* Si2CN4 (silicon carbodiimide nitride) (Aea2), Mo_C defect: r2SCAN meta-GGA distance from the Mo atom to its nearest neighbour, N (charge +2) 1.72 Å, displacement of the Mo atom from the lattice site (charge +2) 1.20 Å, distance from the Mo atom to its nearest neighbour, N (charge +1) 1.73 Å, displacement of the Mo atom from the lattice site (charge +1) 1.02 Å, distance from the Mo atom to its nearest neighbour, N (charge 0) 1.74 Å, displacement of the Mo atom from the lattice site (charge 0) 1.21 Å